Calculated properties

* (101) surface of α-cristobalite SiO2 with a single-silanol density of 4.9 nm⁻², C atom (in C7H17HfN2O2; bonded to H and 2 O) of the adsorbed product of the step O-Hf(NEtMe)3* + HCOOH → O-Hf(NEtMe)2(O2CH)* + HNEtMe (earlier: Hf(NEtMe)4 binds at O-H and loses NEtMe as HNEtMe), coverage 0.61 × 10¹⁴ cm⁻²: HSE06 ΔSCF on r2SCAN+rVV10 geometries (remark: its lab check passed, but had no case like this; the product may have lower forms; less sure, as electrons probably drifted into a level that the hole pulls down) binding energy E_b of the carbon 1s level with respect to the vacuum level of the surface without adsorbates (calibrated to one measured line) 294.89 eV
* rhombohedral LaAlO3, N-for-O substitution adjacent to an interstitial H atom (N_O–H_i), charge 0, atom: N with 1 H at 1.01 Å, 2 Al at 1.96 Å and 4 La at 2.49 to 3.00 Å, part of the defect: HSE06 ΔSCF on r2SCAN geometries (remark: such values missed their lab check) N 1s core-level shift with respect to N_O in the -1 charge state 1.85 eV
* InGaZnO4 (amorphous, low density, 5.24 g/cm³), O atom (bonded to 2 Ga and 1 Zn; 3.48 Å from the defect) at an O vacancy (charge +2; the missing O was bonded to 1 In, 1 Ga and 1 Zn; nearest metals Zn at 1.8 Å, In at 2.3 Å, Ga at 2.5 Å, Ga at 3.5 Å and In at 4.0 Å): HSE06 on r2SCAN geometries (remark: such values missed their lab check; a learned potential made the glass; includes a lasting rearrangement of the glass) nuclear quadrupole coupling constant C_Q of ¹⁷O 5.49 MHz
* the reaction Si2H6* → SiH3SiH2* + H* on Mo(321) precovered with 6.3 I per nm², 1.11 nm² cell: harmonic transition-state theory on optB88-vdW//rev-vdW-DF2 (remark: the same calculation in rev-vdW-DF2 missed its lab check on clean surfaces' barriers; the layer rearranges into a higher form than its reference, and a lower one may exist; an adsorbate has partly split; the saddle is mainly another motion than the bond's breaking) log10 of the backward rate constant in site⁻¹ s⁻¹ at 300 °C and unit coverages 4.4
* amorphous mixed oxide of indium, gallium and zinc in the atomic proportions 1:3:2, Ga atom (bonded to 4 O; 2.94 Å from the defect) at interstitial H (charge +1; as a hydroxyl; nearest metals Zn at 2.3 Å, In at 2.6 Å, Ga at 2.8 Å, Zn at 2.9 Å and Ga at 2.9 Å): r²SCAN (remark: such values missed their lab check; a learned potential made the glass; includes a lasting rearrangement of the glass; the sign means little, as η is near 1) ⁷¹Ga QCC (C_Q) 11.1 MHz, EFG asymmetry parameter η 0.96
* reaction cyclo[C(CCH2)CCHCHCH]* → cyclo[CCCHCHCH]* + CH2C* on Co/Si-terminated CoSi2(110): harmonic transition-state theory on RPBE//rev-vdW-DF2 (remark: the barrier may be too low, as DFT didn't follow the whole path) log10(k_f/s⁻¹) at 200 °C -4.9, log10(k_f/s⁻¹) at 300 °C -1.6, log10(k_f/s⁻¹) at 400 °C 0.6
* gaseous AsMe2(tBu), name: (tert-butyl)dimethylarsine: binary-encounter-Bethe (BEB) theory on G0W0 levels//ωB97X-D3(BJ) (remark: this method missed its lab check) maximum total EI cross section 22.9 Å²
* water-induced Si–H scission in the Si model cluster Si(SiH3)3-H under aqueous conditions, in water alone, 1 additional explicit solvent water, direct route with no adduct: B3LYP-D4/C-PCM (remark: this method missed its lab check) ΔG(lower → upper point) at T = 25 °C using the barrier-determining pair from ωB97M-V 186.1 kJ mol⁻¹
* amorphous mixed oxide of indium, gallium and zinc in the atomic proportions 1:4:1, Ga atom (bonded to 5 O; 2.59 Å from the defect) at an O vacancy holding two H (charge +2; as one H on metal and a hydroxyl; the missing O was bonded to 3 Ga and 1 Zn; nearest metals Ga at 1.8 Å, Ga at 2.0 Å, Ga at 2.4 Å, Zn at 2.7 Å and Ga at 3.5 Å): HSE06 on r2SCAN geometries (remark: such values missed their lab check; a learned potential made the glass; the sign means little, as η is near 1) ⁷¹Ga QCC (C_Q) -14.2 MHz
* gas-phase ion-pair formation e⁻ + Sb(NEtMe)2(OH) → Sb(NEtMe)2⁺ + OH⁻ + e⁻: PBE0-D3(BJ)//ωB97X-D3(BJ) (remark: not checked against measurements) E_th (thermochemical, 0 K) 7.83 eV
* subsurface interstitial P under the Si-terminated PtSi(011) surface, axes b < a < c, 1.3 P atoms/nm², most stable site 2.37 to 4.73 Å deep: rev-vdW-DF2 (remark: metastable, as a structure with a displaced host atom lies lower) P vibrational frequency (lowest of three modes, frozen lattice) 321 cm-1, middle of the three vibrational frequencies of P (host atoms fixed) 346 cm-1, highest of the three vibrational frequencies of P (host atoms fixed) 420 cm-1
* glassy TiSi2O6, one He atom: transition-state theory on PBE0-D3(BJ) on r2SCAN+rVV10 geometries (remark: not checked against measurements; a learned potential made the glass; uncertain by an order of magnitude or more; a real film may be far more permeable) log10 of the permeability coefficient in mol/(m·s·Pa) at infinite dilution and 25 °C, median over 5 simulation cells -17.7, log10 of the permeability coefficient in mol/(m·s·Pa) at infinite dilution and 200 °C, median over 5 simulation cells -16.0, log10 of the permeability coefficient in mol/(m·s·Pa) at infinite dilution and 400 °C, median over 5 simulation cells -15.1, log10 of the permeability coefficient in mol/(m·s·Pa) at infinite dilution and 900 °C, median over 5 simulation cells -14.2
* freestanding Hf0.5Zr0.5O2 membrane with (001) faces and 4 cation layers, derived from the polar oIII polymorph (Pca2_1), polarization along the c axis, alternating Hf/Zr layers, coverage of 2 H2O per 26 Å² on each surface: r2SCAN+rVV10 (remark: not checked against measurements; it may have no barrier to the lower form; sensitive to the arrangement of H; only metastable) difference in vacuum energy level, positively poled face minus negatively poled face -0.57 eV
* (Mg, Nb) co-doped monoclinic HfO2 (P21/c) with 3.12% Mg and 6.25% Nb on the cation sites, fully relaxed, single Hf29Nb2MgO64 SQS: HSE06 on r2SCAN+rVV10 geometries (remark: not checked against measurements) theoretical E_gap (counting any defect levels) 4.52 eV
* bare Ru(0001) surface, loss peak (mostly the umbrella of CH3 bonded to three Ru) in the infrared difference spectrum (after less before, reacting groups only, field normal to the surface, 20 cm-1 line width) of the step AlMe2* → AlMe* + Me* (earlier: AlMe3 monomer dissociates at its bond to Me), 1.0 nm² surface cell: r2SCAN+rVV10 (remark: not checked against measurements; one Me had left the Al atom beforehand, which the equation doesn't show; other bonds also changed, which the equation doesn't show; the product may have lower forms) loss of infrared intensity per cell, expressed as that of a single line of equal height 6.8 km/mol
* AlSb in No. 216, Na-for-Al substitution (NaAl), defect charge -2, conc. 1E20 cm-3, temp. 300 K, relaxation-time approx., w/o free-carrier scattering: r2SCAN + T-matrix and Boltzmann transport (remark: this method missed its lab check on dopants that give free carriers; the defect's scattering is probably a little low) 50% accumulation frequency of the lattice thermal conductivity 1.4 THz, phonon mean free path (MFP) at which cumulative κ reaches 50% of the total 130 nm
* hexagonal BN, Al-for-B substitution adjacent to a N-on-B antisite defect (AlB–NB), at the measured lattice, charge +1, spin 1/2, about C1 symmetry, nucleus: N with 3 N at 1.34 to 1.40 Å, part of the defect and with the most spin: HSE atomic p spin population ρ_p (PAW sphere) 0.366 electrons
* Ge (Fd-3m) substitutionally doped with 1.4×10²¹ cm⁻³ Ti (3.12 at.%), neutral dopants in a periodic supercell, undoped r2SCAN lattice parameters, without SOC, CBM taken at L: LAK on r2SCAN geometries (remark: the same calculation in HSE06 missed its lab check; other states lie between the host-like edges) theoretical bandgap shift upon doping, measured between the host-like band edges 0.367 eV
* hexagonal GaN, Sc-for-Ga substitution adjacent to a missing Ga atom (ScGa–VGa), charge 0, spin 3/2, about Cs symmetry, nucleus: Ga with 4 N at 1.93 to 1.95 Å, 3.89 Å from the atom with the most spin: DD-PBE0 on HSE06 geometries (remark: the isotropic part lacks core polarization) ⁶⁹Ga isotropic hyperfine coupling -30.2 MHz, Ga-69 dipolar hyperfine constant A_dip (A∥ = A_iso + 2A_dip) 1.13 MHz
* vacant O site near the interface of orthorhombic-phase HfO2(100) on amorphous SiO2, orthorhombic HfO2, 5.7 Å from interface 2, Hf CN = 3: HISS (remark: one site in one model; a nearby site is lower; a lower state of another sort isn't counted; the same calculation in HSE06 missed its lab check) effective correlation energy U_eff at charge state +1 0.47 eV
* SiH3CH3* → SiH2CH3* + H* on Si-terminated C54-TiSi2(111) with 5.9 I/nm² preadsorbed, supercell area of 1.36 nm²: harmonic transition-state theory on RPBE//rev-vdW-DF2 (remark: the layer has a lower arrangement that the search missed; the layer rearranges into a higher form than its reference, and a lower one may exist; the reactant is unbound in this method, so this means little) log10(k_f/s⁻¹) at 200 °C -0.9, log10(k_f/s⁻¹) at 300 °C 1.1, log10(k_f/s⁻¹) at 400 °C 2.5
* aqueous cleavage of the Si-B bond of Si(OH)3-BH3⁻ (a cluster model of boron-doped silicon) by F⁻, explicit solvation by 3 extra waters, 1 molar etchant, dissociative channel: ωB97M-V/SMD//B3LYP-D4 (remark: this method missed its lab check; continuum solvation is poor at so high a charge) electronic energy change on forming the reactant complex from the isolated reactants -45.3 kJ mol⁻¹, E(TS1) − E(separated reactants), H transfer 83.1 kJ mol⁻¹, electronic energy of the first intermediate relative to the separated reactants (with the bond whole) -15.5 kJ/mol, electronic energy of the transition state involving 3 hydrogen transfers (TS2) referenced to the infinitely separated reactants 38.8 kJ mol⁻¹, electronic energy of the second intermediate relative to the separated reactants (with the bond broken and nothing in its place) -10.1 kJ/mol, relative electronic energy of TS3 (Si–F bond forming, separated reactants = 0) 16.9 kJ mol⁻¹
* a-In-Ga-O (cation ratio In:Ga = 2:1), In atom (bonded to 5 O; 3.33 Å from the defect) at an O vacancy holding one H (charge +1; as H on metal; the missing O was bonded to 2 In and 1 Ga; nearest metals Ga at 1.9 Å, In at 2.1 Å, In at 2.7 Å, In at 3.3 Å and In at 3.5 Å): r²SCAN (remark: not checked against measurements; a learned potential made the glass; without the cell's charged background, about 0.2 eV higher per unit of positive charge; with the core hole its sign may differ) initial-state ΔBE(In 1s) vs. the In mean in the defect-free film 0.01 eV, initial-state In 1s core-level shift (CLS) from the same atom's binding energy in the pristine structure 0.09 eV
* reaction OH* → H* + O* on Ru/Si-terminated CsCl-type RuSi(110) precovered with 12.3 Si per nm², supercell area of 0.97 nm²: RPBE//rev-vdW-DF2 activation energy from the adsorbed reactant 0.74 eV, reverse reaction barrier with respect to separately adsorbed products 1.85 eV, difference in gas-referenced transition-state energy between the covered and clean surfaces (covered − clean) -1.13 eV